r2SCAN+D4+SOC run on Ag8Al3Ga3 (Pm), Pm order with 58% unlike pairs (remark: doubtful: it includes the strain energy of another functional's geometry) finished: energy measured from that of the Pm ordering with an unlike-pair fraction of 67% = 0.387 meV per atom